{"formula": "GdYV2O8", "sg": "No. 119", "xc": "r2SCAN shifted to the HSE06 gap", "refractive index in the long-wavelength limit": 2.04, "ε_inf": 4.15, "real part of the complex refractive index at 589 nm": 2.09, "long-wavelength Δn": 0.164, "double refraction for 589 nm light": 0.179, "Abbe number": 28}
{"formula": "V3TeCl7", "sg": "No. 156", "xc": "r2SCAN+U+rVV10 shifted to the HSE06 gap", "refractive index in the long-wavelength limit": 2.18, "ε_inf": 4.76, "real part of the complex refractive index at 589 nm": 2.59, "long-wavelength Δn": 0.107, "double refraction for 589 nm light": 0.472, "direct-transition absorption onset at α = 1 × 10⁴ cm⁻¹ [eV]": 2.24}